{"formula": "tetragonal Sc3MnZn2", "sg": "P4/mmm", "xc": "r²SCAN", "average QTAIM charge of Sc [e]": 1.39, "average QTAIM charge of Mn [e]": -1.31, "average QTAIM charge of Zn [e]": -1.43}
{"formula": "triclinic C8H8N2S", "sg": "P-1", "xc": "r2SCAN+rVV10", "[11−1]-direction electron mass [m0]": 1.5, "conduction-band effective mass at 9° from [1−10] [m0]": 3.4, "conduction-band effective mass at 10° from [101] [m0]": 6.6}
{"formula": "triclinic C26H36NiO4P2", "sg": "P-1", "xc": "r2SCAN+rVV10", "magnetic polarization J [T]": 0.037}
{"formula": "triclinic C26H28CoN6O8", "sg": "P-1", "xc": "r2SCAN+rVV10", "mean Bader atomic volume of nitrogen [Å3]": 16.5, "mean Bader atomic volume of hydrogen [Å3]": 4.5, "mean Bader atomic volume of cobalt [Å3]": 9.1, "mean Bader atomic volume of carbon [Å3]": 10.2, "mean Bader atomic volume of oxygen [Å3]": 17.1}
{"formula": "orthorhombic Cu2OF2", "sg": "Fddd", "xc": "r2SCAN+U", "calculated smallest direct band-gap energy E_g,dir [eV]": 2.41}
{"formula": "rhombohedral Zr3Ru4In", "sg": "R-3m", "xc": "r²SCAN", "In 5p orbital occupancy per atom": 2.2, "In 5p-band center vs. E_F (occupied states) [eV]": -3.13}
{"formula": "monoclinic Li3Ce2YSe6", "sg": "C2/m", "xc": "r²SCAN", "main component V_zz of the EFG tensor at Y [×10²¹ V/m²]": 0.50, "asymmetry parameter of the electric field gradient at Y": 0.08}
{"formula": "trigonal Ba3MnU2S9", "sg": "P-3m1", "xc": "r2SCAN+rVV10", "size of the spin moment per manganese atom with spin-orbit interaction included [μB]": 4.03, "size of the spin moment per uranium atom with spin-orbit interaction included [μB]": 1.22}
{"formula": "monoclinic Y5CuS4", "sg": "C2/m", "xc": "r²SCAN", "interband contribution to ε_2 at 0.5 eV": 53, "interband contribution to ε_2 at 0.75 eV": 37, "interband contribution to ε_2 at 1 eV": 32, "interband contribution to ε_2 at 1.25 eV": 23, "interband contribution to ε_2 at 1.5 eV": 15, "interband contribution to ε_2 at 2 eV": 8.3}
{"formula": "orthorhombic Ag2NiCl4", "sg": "Cmmm", "xc": "HSE", "calculated smallest direct band-gap energy E_g,dir [eV]": 3.04}
{"formula": "monoclinic C10H18BrNO4S", "sg": "P21", "xc": "r2SCAN+rVV10 shifted to the HSE06 gap", "direct-transition absorption onset at α = 1 × 10⁴ cm⁻¹ [eV]": 5.05, "calculated offset of the absorption onset above the band gap [eV]": 0.09, "direct-transition absorption onset at α = 10 × 10⁴ cm⁻¹ [eV]": 6.84, "α at 589 nm (direct transitions only) [per μm]": 0.00, "maximum theoretical PV efficiency for a 0.5-micrometer-thick absorber (direct absorption only) [%]": 0.0}
{"formula": "C13H11FO4", "sg": "P-1", "xc": "r2SCAN+rVV10", "electron effective mass [m0]": 9.90}
{"formula": "thallium nickelate perovskite", "sg": "P21/c", "xc": "r2SCAN+U", "magnetic polarization J [T]": 0.22}
{"formula": "MgPd2In", "sg": "P4/mmm", "xc": "r²SCAN", "main component V_zz of the EFG tensor at Mg [×10²¹ V/m²]": 0.35, "asymmetry parameter of the electric field gradient at Mg": 0.00, "magnitude of C_Q(Mg) [MHz]": 1.68, "maximum magnesium nuclear quadrupole resonance (NQR) frequency [MHz]": 0.505, "main component V_zz of the EFG tensor at Pd [×10²¹ V/m²]": -1.14, "asymmetry parameter of the electric field gradient at Pd": 0.00}
{"formula": "Y2GaSiI2", "sg": "P3m1", "xc": "r2SCAN+rVV10", "N(E_F) including spin-orbit coupling [per eV per atom]": 0.19}
{"formula": "monoclinic Cs2Na3TlO4", "sg": "P21/c", "xc": "r²SCAN", "Tl–O nearest-neighbor distance [Å]": 2.16, "Na–O nearest-neighbor distance [Å]": 2.26, "Cs–O nearest-neighbor distance [Å]": 2.97}